Calculated properties

At the DFT-PBEsol level, LiAgSe (P63/mmc) shows a V/N of 19 Å³/atom.
At the hybrid DFT (HSE06) level, La2S2Te (P-3m1, no. 164) shows a calculated minimum direct band gap of 3.071 eV.
At the GW (G0W0@r2SCAN) level, Sr3Sc2O6 (I4/mmm) shows a calculated energy band gap of 4.1 eV.
According to SevenNet-l3i5 (machine-learned potential), Cs2ZrBr5I (I4mm) (remark: without LO-TO splitting) has a highest optical phonon frequency at Γ of 206 cm⁻¹.